- reaction Ru(hfac)2(CO)2* → Ru(CF3C(O)CC(CF3)O)(hfac)(CO)2* + H* on Ru(0001) precovered with 3.8 CO per nm², 1.59 nm² cell, hfac: hexafluoroacetylacetonate: r²SCAN+rVV10//rev-vdW-DF2 (remark: the same calculation in rev-vdW-DF2 missed its lab check on clean surfaces' barriers; the barrier may be too high, as the path starts above the reactants' lowest state) forward activation barrier from the adsorbed reactant 0.92 eV, transition-state destabilisation relative to the clean surface, both energies referenced to the gas (positive = less stable) 0.25 eV
- reaction CO2* → CO* + O* on Ir(211) precovered with 9.1 CO per nm², 1.09 nm² cell: RPBE//rev-vdW-DF2 (remark: the reactant is unbound in this method, so this means little) forward activation barrier from the adsorbed reactant 1.91 eV